DFT results

Formula & Space group & Case & experimental value & Theory & Formation energy from the elements [eV per atom] \\
\hline
CoBO$_{3}$ & R-3c & - & - & r2SCAN & -1.9 \\
SrNb$_{8}$O$_{14}$ & Pbam & - & - & r2SCAN & -2.8 \\
Ag0.5Cu1.5ZnSiS4 & Pc & random alloy & - & r2SCAN & -0.7 \\
GeTe & Pnma & - & GeTe (R3m): formation enthalpy = -7.8 kcal/mol (298 K) & r2SCAN+rVV10 & 0.0 \\